When the recoil ejection of Cl from the surface of Si(100)(2×1) with OH–Si–Si–H dimers all oriented the same way in the row, after Cl replaces 0.8 OH/nm² (outward normal impulse on the chlorine atom, bound to 1 surface silicon atom and recessed 0.14 Å from the highest atom, recoil energy 4.953 eV, one trajectory in a 1.18 nm² cell at 0 K) is calculated with r²SCAN molecular dynamics, the rise of the Cl (at 10.3 fs) is 0.52 Å, the rise of the Cl (at 22.3 fs) is 1.03 Å, the rise of the Cl (at 35.8 fs) is 1.52 Å, the rise of the Cl (at 53.8 fs) is 2.03 Å and the rise of the Cl (at 74.8 fs) is 2.52 Å.
We ran r²SCAN molecular dynamics on the recoil ejection of Cl from the surface of initially bare monoclinic HfO2(-111), then modified (O replaced by 2 Cl: 0.8 per nm²) (single trajectory, Cl bonded to 2 Hf atoms of the slab and 0.20 Å lower than the highest atom, given 6.731 eV of kinetic energy along the outward normal, 1.31 nm² supercell, T = 0 K) (remark: the fragment may still share charge with the slab where its flight was stopped) and found that its rise of the Cl (at 8.86 fs) is 0.53 Å, its rise of the Cl (at 18.65 fs) is 1.06 Å, its rise of the Cl (at 27.64 fs) is 1.51 Å, its rise of the Cl (at 39.58 fs) is 2.04 Å, its rise of the Cl (at 52.81 fs) is 2.57 Å and its rise of the Cl (at 64.81 fs) is 3.01 Å.